Calculations on Ca2PtZn in P4/mmm with r²SCAN yield a hyperbolic spectral bandwidth Δ(ħω) of 0.00 eV and an average interband ε₂ between 800 and 2500 nm of 20.
With r2SCAN+U+rVV10, we obtain for CsNaVCl6 in C2 a CB effective mass m_e* at 2° from the a* direction of 5.9 m_e, an electron m* (∥ b) of 8.3 m_e and an electron effective mass along a direction 2° from [001] of 43 m_e.